When La4PSe3 (I4/mmm) (under biaxial strain of +2.25% in the (001) plane) is calculated with optPBE-vdW, the density of states N(E) averaged over approximately EF ± 0.2 eV is 0.581 states/eV per atom.
When Sc2ZrPd (P4/mmm) is calculated with MS2, the density of states N(E) averaged over approximately EF ± 0.2 eV is 1.077 states/eV per atom and the ⟨vF⟩ is 3.045 10⁵ m/s.
When Fe2ZrSi2 (I4/mmm) is calculated with AM05, the density of states N(E) averaged over approximately EF ± 0.2 eV is 0.812 states/eV per atom.
We ran GGA-PBEsol on Cd2MgZn6 (C2/m) and found that its density of states N(E) averaged over approximately EF ± 0.2 eV is 0.248 states/eV per atom.